Cd1 Te1, V_{Te}–Na_{Cd} pair, charge +1, atom: Cd with 3 Te at 2.76 Å, 3.6 Å from the defect by PBEsol ΔSCF on r2SCAN geometries (remark: such values missed their lab check, which had only other elements) -> core-level Cd 3d binding-energy shift (relative to the perfect crystal) 0.71 eV
wurtzite GaN [P63mc], Cd on Ga's site next to F on N's site, charge -1, atom: Cd with 3 N at 2.17 to 2.26 Å and 1 F at 2.24 Å, part of the defect by r2SCAN ΔSCF (remark: such values missed their lab check, which had only other elements) -> core-level Cd 3d binding-energy shift (relative to Cd on Ga's site at charge -1) 0.21 eV, initial-state part of the Cd 3d shift (relative to Cd on Ga's site at charge -1) 0.34 eV, final-state (screening) part of the Cd 3d shift (relative to Cd on Ga's site at charge -1) -0.13 eV